RbC4O2N2H3S (C2/m)
functional: r2SCAN
ΔH_f: -0.59 eV/atom

Mn3Ga (P4mm)
functional: r2SCAN
450 nm reflectance: 52 %
550 nm reflectance: 57 %
633 nm reflectance: 56 %
650 nm reflectance: 56 %

BaCaCrF7 (P21/c)
functional: r2SCAN+U shifted to the HSE06 gap
direct absorption onset at α = 1 μm⁻¹: 6.09 eV
calculated absorption onset energy minus bandgap: 0.29 eV
direct absorption onset at α = 10 μm⁻¹: 8.54 eV
coefficient of direct absorption for 589 nm light: 0.00 per μm
ideal solar conversion efficiency of a 0.5 micron thick PV cell without phonon-assisted absorption: 0.0 %

alluaudite-type NaCdIn2(PO4)3
functional: r2SCAN
elastic constant C46: 2.9 GPa

C10H6F2N4 (P-1)
functional: HSE06
calculated electronic band gap: 2.35 eV

BaSrInSn (Amm2)
functional: r2SCAN
interband contribution to ε_2 at 0.5 eV: 6.0
interband contribution to ε_2 at 0.75 eV: 6.6
interband contribution to ε_2 at 1 eV: 13
interband contribution to ε_2 at 1.25 eV: 13
interband contribution to ε_2 at 1.5 eV: 13
interband contribution to ε_2 at 2 eV: 16

SrAg2ScF8 (P-1)
functional: r2SCAN
G: 16.5 GPa
modulus of elasticity in tension: 44.6 GPa
Poisson's ratio: 0.35
density: 4.89 g/cm³
B: 36.4 GPa
universal anisotropy index A^U: 6.7

BaCaIr2N2 (P-4m2)
functional: r2SCAN
Ba 5d PDOS at E_F (states/eV/Ba atom): 0.19
Ca 3d PDOS at E_F (states/eV/Ca atom): 0.13
Ir 5d PDOS at E_F (states/eV/Ir atom): 0.42
N 2p PDOS at E_F (states/eV/N atom): 0.20

CaSnS3 (R-3)
functional: r2SCAN + spin-orbit coupling
r2SCAN+SOC band gap: 2.18 eV
lab value: CaSnS3 (orthorhombic, Pnma): band gap = 1.72 eV (film)

pyrochlore Gd2Pd2O7
functional: r2SCAN
distance between the nearest palladium and oxygen atoms: 2.01 Å
distance between the nearest gadolinium and oxygen atoms: 2.22 Å

La6PTe5 (C2/m)
functional: r2SCAN+rVV10
elastic constant C46: 23.4 GPa

MgNbRhZn (F-43m)
functional: r2SCAN
electronic DOS at the Fermi energy: 0.12 per eV per atom

Hg2(HF2)F4 (C2/m)
functional: r2SCAN
DOS at E_F with SOC: 0.28 per eV per atom

SrAcAl3O7 (Cmm2)
functional: r2SCAN
electron occupation of the 2p subshell per oxygen atom: 5.2
normalized first moment of the occupied O 2p projected density of states about the VBM: -1.78 eV

Sr2CoInO5 (Cmc21)
functional: HSE06
calculated electronic band gap: 3.29 eV

La5Ru2Te2 (Cmce)
functional: r2SCAN+rVV10
total spin magnetic moment with spin-orbit coupling: 0.71 μB per formula unit